DFT results

r²SCAN+rVV10//rev-vdW-DF2 run on the reaction CH3CH2OH* → CH3CHOH* + H* on Ru(0001) precovered with 5.9 Cl per nm², 1.02 nm² cell (remark: the same calculation in rev-vdW-DF2 missed its lab check on clean surfaces' barriers; any barrier to entering the layer is left out) finished: saddle-point energy with respect to the gaseous reactant = -0.19 eV